Calculations on a Zn atom (bonded to 4 O at 1.89 to 1.99 Å) in amorphous multicomponent oxide with In, Ga and Zn cations in a mole ratio of 2:1:2 (quenched sample no. 7, free of defects) with r2SCAN with semicore states (remark: such values missed their lab check; a learned potential made the glass) yield a C_Q (e²qQ/h) of ⁶⁷Zn of -16.4 MHz. With HSE06 on r2SCAN geometries, we obtain for an O atom (bonded to 2 Ga and 1 Zn; 1.97 Å from the defect) at an O vacancy (charge +2; the missing O was bonded to 1 Ga and 2 Zn; nearest metals Zn at 2.3 Å, Zn at 2.4 Å, Zn at 2.9 Å, Ga at 3.0 Å and Ga at 3.1 Å) in amorphous In-Ga-Zn oxide (In:Ga:Zn = 1:3:6) (remark: such values missed their lab check; a learned potential made the glass; includes a lasting rearrangement of the glass) a C_Q(¹⁷O) of 4.08 MHz. With DFT-r2SCAN, we obtain for titanium boride (TiB2) [P6/mmm] (AlB2-type crystal, [2-1-10] tensile test, cell otherwise free to relax) a strain energy at 15% tensile strain of 292.8 meV atom⁻¹ and a strain energy at 17.5% tensile strain of 378.4 meV atom⁻¹. With HSE06 ΔSCF on r2SCAN geometries, we obtain for an O atom (of a hydroxyl; neighbours Ga at 1.95 Å (which has 3 O), Zn at 2.05 Å (4 O); H at 0.970 Å; 0.97 Å from the defect) at interstitial H (charge -1; as a hydroxyl; nearest metals Ga at 2.5 Å, Zn at 2.6 Å, Zn at 2.7 Å, Ga at 2.7 Å and Ga at 3.6 Å) in amorphous Ga-Zn oxide (Ga:Zn = 1:1) (remark: a learned potential made the glass; metals trap two of the electrons; includes a lasting rearrangement of the glass; without the cell's charged background, about 0.2 eV higher per unit of positive charge) a XPS chemical shift ΔE_b of the O 1s level relative to its mean in the defect-free film of 1.47 eV. Calculations on Nb on Ga's site in wurtzite GaN [P63mc] (charge +1, 1 unpaired electron, no free-carrier scattering, 1e20 defects/cm³, averaged over directions) with HSE06 (partly with r2SCAN force constants) + T-matrix and Boltzmann transport (remark: the same calculation in r2SCAN missed its lab check on dopants that give free carriers; the defect's scattering is probably a little low; leaves out scattering by the defect's spin or reorientation; from a small supercell, whose images affect the defect strongly) yield a phonon thermal conductivity at 200 K of 141 W/mK, a phonon thermal conductivity at 400 K of 86.4 W/mK and a phonon thermal conductivity at 600 K of 63.4 W/mK. Calculations on a Pt_{Hf} center in CdI2-type HfS2 (μ_i = μ_i(pure element) for every species) with rev-vdW-DF2 with HSE06 band edges (remark: not checked against measurements) yield an E_form (E_F at midgap) of 4.49 eV and a q minimizing the formation energy E_f(q) at E_F = E_g/2 above the VBM of 0.00 e. With DFT-r2SCAN, we obtain for diffusion of the pair of substitutional Ti and a vacancy on Al sites in bulk CsCl-type RhAl (remark: not checked against measurements) an E_mig of 2.90 eV. With DFT-HSE06, we obtain for the F_{i}–S_{O} complex in alpha-quartz SiO2 (charge 0, spin 1/2, about C1 symmetry, nucleus: O with 2 Si at 1.61 to 1.62 Å, 2.89 Å from the atom with the most spin) a local p-channel spin population (PAW-sphere projection) of 0.024 electrons. Calculations on HCOOH* → CHOH* + O* on acac-precovered Rh(211) (1.7 acac/nm²) (1.78 nm² cell, acac: acetylacetonate) with harmonic transition-state theory on optB88-vdW//rev-vdW-DF2 (remark: the same calculation in rev-vdW-DF2 missed its lab check on clean surfaces' barriers) yield a log10 k_fwd (s⁻¹) at 200 °C of 1.5, a log10 k_fwd (s⁻¹) at 300 °C of 3.2, a log10 k_fwd (s⁻¹) at 400 °C of 4.5 and a log10 of the reverse rate constant in s⁻¹ at 300 °C, per site at unit coverages of 1.8. With r2SCAN on HSE06 geometries, we obtain for the P_{Si}–N_{O} complex in hafnon (HfSiO4) (charge +1, spin 1/2, about Cs symmetry, nucleus: O with 1 Si at 1.63 Å and 2 Hf at 2.11 to 2.31 Å, 2.8 Å from the atom with the most spin, mean of 2 alike) (remark: in a test radical the isotropic part was over 25% off the all-electron value) a ¹⁷O A_iso of -8.41 MHz and a ¹⁷O dipolar hyperfine coupling T (A∥ = a_iso + 2T) of -4.83 MHz. With ωB97M-V/SMD//B3LYP-D4, we obtain for the second transition state in the aqueous cleavage of the Si-O bond of Si(OH)3-OAl(OH)2(H2O) (a cluster model of a silicate of Al) by acid hydrolysis with H3O⁺ (3 further explicit waters, etchant at 1 mol/L, associative path; at this point: H transfer) a WBI(Si–O_leaving) of 0.56. Calculations on the Nb_{Mo}–Cl_{S} complex in 2H-MoS2 (2H polytype, at the measured lattice, charge 0, atom: Nb with 5 S at 2.43 to 2.44 Å and 1 Cl at 2.50 Å, part of the defect) with PBEsol ΔSCF on r2SCAN geometries (remark: such values missed their lab check, which had only other elements) yield a Nb 3d BE shift referenced to the niobium-on-molybdenum defect with charge -1 of 0.63 eV.